First-principles data

Compound  Symmetry  System  Functional  Remark  Calculated Eg^dir [eV]
HfZrTiS₆  P3m1, trigonal  uniaxially strained by +0.75% along [112̄0]  HISS  doubtful: the cells may differ in a second way, such as a distortion that only some of them made, so their differences needn't come from the stated change  1.644
Mg3ZnO4  Pm-3m  -  mBJ  -  5.817